Computed values

In3YLa in Cmcm | DFT-r2SCAN | ΔEf: -0.6 eV per atom
PtPd2Mg3La3 in P-62m | DFT-r2SCAN | ΔEf: -0.8 eV per atom
Tl6I3ClF2 in C2/m | r2SCAN+rVV10 | ΔEf: -1.1 eV per atom
CH3N2ORb in Pbca | r2SCAN+rVV10 | ΔEf: -0.7 eV per atom
ScLaSe2 in R3m | DFT-r2SCAN | ΔEf: -2.0 eV per atom
NpBa2CsO5 in Immm | DFT-r2SCAN | ΔEf: -3.0 eV per atom
Sm2ZrS5 in Pnma | DFT-r2SCAN | ΔEf: -2.2 eV per atom
RhMnTiHf in P4mm | DFT-r2SCAN | ΔEf: -0.5 eV per atom
strontium dithionate in R3 | r2SCAN+rVV10 | ΔEf: -1.9 eV per atom
Sn3Ga2Sr2 in Cmcm | DFT-r2SCAN | ΔEf: -0.4 eV per atom
VTi5N3 in Cmmm | DFT-r2SCAN | ΔEf: -1.4 eV per atom
Sc6Ni5 in Immm | DFT-r2SCAN | ΔEf: -0.4 eV per atom
LiMnScF6 in P-31c | r2SCAN+U | ΔEf: -3.6 eV per atom
AuLa2 in I4/mcm | DFT-r2SCAN | ΔEf: -0.6 eV per atom
ZrCeNaS4 in Imma | r2SCAN+rVV10 | ΔEf: -1.9 eV per atom
Pr3GeO9P in P21/c | DFT-r2SCAN | ΔEf: -3.1 eV per atom
CuNi4Mg5 in P4/mmm | DFT-r2SCAN | ΔEf: -0.1 eV per atom
Li4SnP6O18 in P1 | DFT-r2SCAN | ΔEf: -2.3 eV per atom
MnCuSrTe3 in P21/m | r2SCAN+rVV10 | ΔEf: -0.8 eV per atom
In2CuMg in P4mm | DFT-r2SCAN | ΔEf: 0.0 eV per atom
CuMg in R-3m | DFT-r2SCAN | ΔEf: -0.1 eV per atom
BiBa2As in Cmcm | r2SCAN+rVV10 | ΔEf: -1.1 eV per atom
Cr4Hf2Si5 in Ibam | DFT-r2SCAN | ΔEf: -0.5 eV per atom
BaRuF6 in P-1 | DFT-r2SCAN | ΔEf: -2.9 eV per atom